Simulation summary

Ni₂FeMn [P4/mmm, #123], neutral H at an interstitial site, 32-atom supercell, referenced to the pure elements / r2SCAN+rVV10 / formation energy 0.11 eV
marcasite FeS2 [Pnnm], neutral S vacancy, 24-atom cell / DFT-LDA / calculated gap between filled and empty levels 0.000 eV
Ti6PtNiSi8 [Pm], neutral Ni-on-Si antisite (site 7 of 8), 32-atom cell / DFT (r2SCAN) / density of states within about 0.4 eV of the Fermi level 0.569 states/eV per atom
YSc4Ir5 [P4/mmm], Mg substituting for Sc (8-fold site), 1 in 16 / PET-OMAD-S (machine-learned potential) / substitution energy 1.26 eV
TaTi₃C₂N₂ [R3̄m, #166], vanadium-for-Ta substitution, 1 in every 4 substituted / PET-MAD-S 1.6 (machine-learned potential) / substitution energy 0.31 eV
Rh₄YSr₂Sb₃ [P4̄m2, #115], neutral Sb vacancy (5-fold site), supercell size: 30 atoms / optB88-vdW / density of states within about 0.4 eV of the Fermi level 0.647 states/eV per atom
chalcopyrite ZnGeP2 [I-42d] / SOGGA / calculated widest gap near the Fermi level 1.072 eV / calculated gap between filled and empty levels 1.072 eV [lab value: band gap = 2.2 eV (chalcopyrite, 298 K)]
cubic barium disilicide, neutral N at an interstitial site, Si-rich case, periodic cell with 24 atoms / DFT (r2SCAN) (remark: doubtful) / formation energy -0.80 eV